* aminated monoclinic HfO2(001), with 3.8 bridging NH2 and 3.8 bridging OH per nm², surface Hf atom (bonded to 5 O and N, and to O of the adsorbate; 1.2 Å below the adsorbate-free surface's top heavy atom) beside intact adsorbed iPrOH, coverage 0.95 per nm²: r2SCAN ΔSCF on r2SCAN+rVV10 geometries (remark: its lab check passed, but had no case like this; the surface is metastable, as it has a lower form; its calibration, in a metal, may not carry over; less sure for a transition metal in a compound) binding energy E<sub>b</sub> of the hafnium 4f7/2 level with respect to the vacuum level of the surface without adsorbates (calibrated to one measured line) 20.65 eV